Compound & System & Method & Remark & Mean reaction energy per molecule [eV] & Reaction energy of putting back the most weakly held molecule [eV] \\
\hline
bare W(110) & full inhibitor layer of CF3COOH (bound by CF3COOH → C2OF3* + O* + ½ H2), 1.48 nm² cell, 3.4 molecules per nm² & rev-vdW-DF2//r2SCAN+rVV10 & r2SCAN+rVV10 missed its lab check on layers' densities and losses; the first product reacted further & -3.75 & -3.21 \\